Calculated properties

RPBE//r2SCAN+rVV10 gives the reaction N-ZrCl2(NH2)* + NH3 → N-ZrCl(NH2)2* + HCl (co-reactant's ligand exchange; following N-H* + ZrCl4 → N-ZrCl3* + HCl and then N-ZrCl3* + NH3 → N-ZrCl2(NH2)* + HCl; the grafted Zr is bonded to one N and three NH2 of the surface) on β-Si3N4(0001) surface with 6.0 NH2/nm² and 6.0 NH/nm² (1.50 nm² cell) (remark: r2SCAN+rVV10 missed its lab check on barriers) a ΔE‡ relative to the adsorbed reactants of 1.36 eV, an energy of the activated complex with the isolated reactants taken as zero of 1.12 eV, a reverse activation energy relative to the adsorbed products of 1.18 eV and an overall E_a (max. rise from any state to a later state, incl. desorption) of 1.51 eV.
ωB97X-D3(BJ) gives the transition state of the gas-phase protolysis Ru(Me-amd)2(CO)2 + H2O2 → Ru(Me-amd)(OOH)(CO)2 + HMe-amd (singlet path; HMe-amd: N,N'-dimethylacetamidine, Me-amd: N,N'-dimethylacetamidinate) a magnitude of the imaginary vibrational frequency of 128 cm^-1 and a total Hirshfeld charge of the reactant 1 fragment of 0.07 e.
ωB97M-V/C-PCM//B3LYP-D4 predicts that the aqueous cleavage of the Si-H bond of Si(OSiH3)(SiH3)2-H (a cluster model of silicon's native oxide) by acid hydrolysis with H3O⁺ (3 further explicit waters, etchant at 1 mol/L, direct path with no adduct) (remark: this method missed its lab check; the change with temperature is unreliable; a structure keeps a stray imaginary mode; probably too high, as the hydronium must stay beside the bond) has a log₁₀(k_TST/s⁻¹) per bond (80 °C, [etchant] = 1 M) of -8.5 and a log₁₀(k_TST/s⁻¹) per bond (160 °C, [etchant] = 1 M) of -6.4.
r²SCAN predicts that Cr solute at the (11-22)[1-100] symmetrical tilt grain boundary in hcp Ru (substituting on the most open Ru site, one solute atom per 0.95 nm²) (remark: this method missed its lab check) has an energy change on moving the solute from a substitutional site in bulk Ru to the segregation site of -0.07 eV.
HSE06 ΔSCF gives a Si atom (bonded to 3 O at 1.62 to 1.63 Å and 1 Si at 2.55 Å; 1.3 Å from the defect's centre; 5.3 Å into the amorphous SiO2 from the other interface) at an O vacancy (charge 0; 5.5 Å into the amorphous SiO2 from the interface) in a stack of SiO2/Si0.75Ge0.25(110) strained to Si (remark: atoms' shifts narrowly missed their lab check; one small model of the interface; the frozen core made Si's shifts 12% too large in test molecules; includes this model's interface dipole) a Si 2p CLS vs. the mean BE in the defect-free Si0.75Ge0.25 interior of 3.51 eV.
HSE06 gives wurtzite GaN with 16.7% Fe on the cation sublattice (stress-free, one quasi-random Ga40Fe8N48 cell) (remark: this method missed its lab check; an electronic state is unsure) a calculated E_g (counting any defect levels) of 2.33 eV.
r2SCAN on r2SCAN+rVV10 geometries gives a Mo atom (in F5Mo; bonded to 5 F, and to O of the surface) of reacted MoF6 (split into F5MoO (with O from the slab, on In) and F (on In)) on clean bixbyite In2O3(111) surface (coverage 0.56 per nm²) (remark: other products may be lower; less sure, as electrons probably drifted into a level that the hole pulls down) a Bader charge on core-ionised Mo, counting the hole's positive charge of 2.69 e and an adsorbate Bader electron gain in the core-hole state (overstates charge transfer) of 1.01.
HSE06 on r2SCAN geometries gives an O atom (bonded to 1 In and 3 Zn; 3.63 Å from the defect) at an O vacancy (charge +2; the missing O was bonded to 1 In and 3 Zn; nearest metals Zn at 2.1 Å, Zn at 2.1 Å, In at 2.5 Å, Zn at 2.8 Å and In at 3.3 Å) in non-crystalline In-Zn oxide of metal composition In:Zn = 1:3 (remark: such values missed their lab check; a learned potential made the glass) a ¹⁷O quadrupolar coupling constant C_Q of -2.87 MHz.
ωB97M-V/SMD//B3LYP-D4 with no outer waters and a literature proton hydration energy gives the aqueous equilibrium [Sn(NH2OH)(H2O)4]²⁺ ⇌ [Sn(NH2OH)(OH)(H2O)2]⁺ + H2O + H⁺ (ligand, in any protonation state: hydroxylamine) (remark: this method missed its lab check; the method's mean absolute error on like measurements is 4.1 log units) a pKa (25 °C) of -2.0 and a standard molar Gibbs energy of reaction at 25 °C of -11.4 kJ/mol.
r2SCAN ΔSCF predicts that Hf on Y's site next to Hf on Y's site in cubic Y2O3 (Ia-3) (charge 0, on the Y site with 6 O at 2.25 to 2.33 Å, atom: O with 1 Hf at 2.02 Å and 2 Y at 2.24 to 2.30 Å, 2.0 Å from the defect) (remark: such values missed their lab check) has an O 1s XPS chemical shift relative to the defect-free host of -0.18 eV, an initial-state component of the oxygen 1s XPS chemical shift, referenced to the defect-free host of -0.04 eV and a final-state term of the O 1s CLS (referenced to the defect-free bulk) of -0.14 eV.
HSE06 gives Hf_Mo–H_ad complex in free-standing monolayer 2H-MoTe2 (remark: the same atoms are lower as another defect; not checked against measurements) a formation energy when neutral (from hcp Hf, H2 gas and bcc Mo) of -0.23 eV.
r2SCAN+rVV10 gives the etch step (*GeH)(*Si)2Si(OH) + HF(g) + HF(g) → (*Si)2SiF(OH) + *GeH2 + HF(g) (HF breaking the Si-Ge dimer bond, with a second HF as the proton's relay) on Si0.5Ge0.5(100) fully covered by OH–Si–Ge–H dimers, with the adsorbates on alternating sides of the row (at the Si that starts bonded to O at 1.66, Si at 2.35, Si at 2.36 and Ge at 2.47 Å, whose 2.47 Å bond breaks, 1.22 nm² cell) (remark: its k-points omit Γ, so the gap may be too wide; one random arrangement of the alloy) a highest occupied level of the slab relative to the vacuum level before reaction of -4.72 eV, a position of the slab's lowest empty level prior to reaction, with the vacuum level set to zero of -3.23 eV, a highest occupied orbital energy ε_HOMO of the slab relative to E_vac (post-step, any volatile product removed) of -4.77 eV and a lowest unoccupied eigenvalue of the reacted slab, referenced to the vacuum level, with no gas-phase products present of -3.21 eV.
binary-encounter-Bethe (BEB) theory on G0W0 levels//ωB97X-D3(BJ) gives gaseous SbO (name: antimony monoxide) (remark: this method missed its lab check) a maximum total EI cross section of 6.39 Å².
r2SCAN+rVV10 gives the band of the Si-O stretch of O bonded to Hf and Si (mixed with the Si-O stretch of OH bonded to Si; one mode per cell) at the reacting site before the step O-H* + O-Hf(C5H5)(NMe2)2* → (O)2Hf(C5H5)(NMe2)* + HNMe2 (earlier: HfCp(NMe2)3 binds at O-H and loses NMe2 as HNMe2) on amorphous SiO2 surface with 4.1 OH groups per nm² (1.5 nm² cell) (remark: such values missed their lab check in r2SCAN+rVV10; one small patch, and a learned potential made the glass) a harmonic frequency ω of 984 cm^-1 and an ω_harm (D in place of H) of 984 cm^-1.
r2SCAN on HSE06 geometries predicts that Ti on Hf's site next to Y on Hf's site in HfZrO4 (Pc) (polar orthorhombic phase, Hf and Zr in alternate (001) planes, charge 0, spin 1/2, about C1 symmetry, nucleus: Zr with 7 O at 2.03 to 2.25 Å, 3.18 Å from the atom with the most spin) (remark: hardly checked against measurements for such a metal; a lower, rearranged state exists; the isotropic part lacks core polarization; in a test radical the isotropic part was over 25% off the all-electron value) has a ⁹¹Zr anisotropic hyperfine coupling constant b (A∥ = a + 2b) of -0.37 MHz.
ωB97M-V/SMD//B3LYP-D4 gives the aqueous cleavage of the Si-N bond of SiF3-NHSiH3 (a cluster model of silicon nitride) by H3PO4 (4 further explicit waters, etchant at 1 mol/L, associative path) (remark: this method missed its lab check; another path, with a much lower barrier, may be taken instead; ωB97M-V's Si-N barriers are far below those from measured etch rates) a gas-phase electronic component of the free-energy barrier at 25 °C of 75.5 kJ/mol, a continuum solvation contribution to ΔG‡ at 25 °C of -10.6 kJ/mol, a zero-point energy contribution to the Gibbs free energy of activation at 25 °C of -12.9 kJ/mol, a ΔH‡_thermal (25 °C, excl. ZPE) of 1.1 kJ/mol and an entropic contribution (−TΔS‡) to the Gibbs free energy of activation at 25 °C of -5.4 kJ/mol.
HSE06 ΔSCF on r2SCAN+rVV10 geometries gives an O atom (bonded to Mo, and to Hf of the surface; one of 2 alike) of intact adsorbed MoO2Cl2 on amorphous HfO2 with 6.7 F atoms/nm² (coverage 0.84 per nm²) (remark: its lab check passed, but had no case like this; one small patch, and a learned potential made the glass; the surface is metastable, as it has a lower form; at best metastable, as a reacted form is lower; less sure, as electrons probably drifted into a level that the hole pulls down) an O 1s core ionization energy (relative to the vacuum level of the surface with no adsorbate, calibrated using one experimental peak) of 538.29 eV and an O 1s core-level shift with respect to the substrate line of 2.66 eV.
HSE06 predicts that cobalt substituting for hafnium in zircon-type HfSiO4 (charge +1, spin 3, about C1 symmetry, nucleus: O with 1 Si at 1.62 Å, 1 Co at 2.03 Å and 1 Hf at 2.11 Å, 2.03 Å from the atom with the most spin) (remark: a lower, rearranged state exists; the ground state is unsure) has a principal component of A(¹⁷O) with the smallest absolute value of -4.63 MHz, an oxygen-17 hyperfine interaction tensor eigenvalue with the middle absolute value of -5.14 MHz, a largest-magnitude principal value of the ¹⁷O hyperfine tensor of -18.6 MHz and a core contribution to the ¹⁷O Fermi contact term of 3.43 MHz.
r2SCAN+rVV10 gives a ferroelectric Pca2_1 Hf0.5Zr0.5O2(111) film sandwiched between Ru(0001) electrodes under short-circuit conditions (6 cation planes thick, ordered alloy, hcp Ru strained to fit the film, abrupt single-domain model, polarization counted from cubic fluorite, with V in place of all the outermost cations and 1/2 O added for each outermost cation at its top interface, polarized away from the top interface, at the interface that the polarization points toward) (remark: not checked against measurements) an areal density of O(film)–Ru(electrode) contacts of 6.6 per nm², a shortest contact distance between film O and electrode Ru atoms of 2.04 Å, an avg. contact length, film O to electrode Ru of 2.09 Å, an areal density of Zr(film)–Ru(electrode) contacts of 17.7 per nm², a shortest contact distance between film Zr and electrode Ru atoms of 2.97 Å and an avg. contact length, film Zr to electrode Ru of 3.41 Å.
rev-vdW-DF2 predicts that N adsorbed as a single atom on CoAl(110) with Al/Co termination and 6.6 AlCl units per nm² preadsorbed (0.91 nm² cell) has a shortest adsorbate-to-substrate N–Co bond distance of 1.76 Å and a shortest adsorbate-to-substrate N–Al bond distance of 2.00 Å.
B3LYP-D4/C-PCM predicts that the third first-order saddle point for F⁻-induced rupture of the Si-Ge bond in a Si(OH)3-Ge(GeH3)3 cluster representing SiGe, in aqueous solution (3 further explicit waters, etchant at 1 mol/L, associative path; at this point: H transfer) has an internuclear distance of the scissile Si–Ge bond to the leaving group of 4.023 Å and a magnitude of the imaginary vibrational frequency of 1306 cm^-1.
r2SCAN+rVV10 gives vanadium substituting for zinc in ordered Mg0.5Zn0.5Se (P-4m2, #115) (an ordered alloy) a V–Se nearest-neighbour bond length for charge +1 of 2.46 Å, a V displacement from the ideal lattice site, charge state +1 of 0.00 Å, a V–Se nearest-neighbour bond length for charge 0 of 2.54 Å and a V displacement from the ideal lattice site, charge state 0 of 0.15 Å.
rev-vdW-DF2 predicts that CH3CH2NCH2 surface species on a Ni2Al3(10-11) slab with aluminum termination (remark: this method missed its lab check) has an adsorption energy E_ads (negative = bound) of -2.57 eV and a ΔE_f (vs. CH4(g), NH3(g), H2(g)) of 1.10 eV.
r2SCAN-D4//ωB97X-D3(BJ) gives the gas-phase protonolysis MoOCl3 + CH3CH(CH3)OH → MoO(CH3CH(CH3)O)Cl2 + HCl (remark: the same calculation in ωB97M-V missed its lab check on transition metals' reaction enthalpies) an enthalpy of reaction at 298 K of -10.4 kJ/mol.